DFT results

Calculations on tetragonal CO2 (space group P4_2/mnm, no. 136) (under 4 GPa) with LDA (remark: doubtful: it includes the strain energy of another functional's geometry) yield an enthalpy relative to the P41212 structure of 1035 meV/atom.
With r2SCAN, we obtain for SiO2 (space group P6222) (at 4 GPa) (remark: doubtful: it includes the strain energy of another functional's geometry) an enthalpy relative to the P41212 structure of 21.87 meV/atom.